First-principles data

DFT (r2SCAN) predicts that tantalum trialuminide (TaAl₃) (I4/mmm) (D022 structure, under a constant hydrostatic pressure of 8 GPa, in tension along [100], other stresses relaxed, stress and strain counted from the hydrostatic state) (remark: past the first instability in r2SCAN) has a shortest Ta-Al distance (among the unstrained crystal's neighbours, at the highest stress) of 2.73 Å, a longest Ta-Al distance (among the unstrained crystal's neighbours, at the highest stress) of 3.01 Å, a shortest Al-Al distance (among the unstrained crystal's neighbours, at the highest stress) of 2.74 Å and a longest Al-Al distance (among the unstrained crystal's neighbours, at the highest stress) of 3.00 Å.